methyl-terminated amorphous SiO$_{2}$ with residual OH (2.8 Si-CH$_{3}$ and 1.4 OH per nm²), a model of SiOCH, reaction O-[C4H12NSi]* + Ru(acac)3 → O-Ru(acac)2* + [C4H12NSi]acac (Ru(acac)3 = tris(acetylacetonato)ruthenium) at a full inhibitor layer of bis(dimethylamino)dimethylsilane (bound by SiMe2(NMe2)2 + H* → SiC4H12N* + C2H7N; 0.7 per nm²), simulation cell cross-section 1.45 nm² by optB88-vdW//r²SCAN+rVV10 (remark: not checked against measurements; a higher saddle may lie on the way; crowded by its periodic images; one patch of a glass that a learned potential made; the slab may have a lower form) -> activation barrier from the adsorbed state 3.64 eV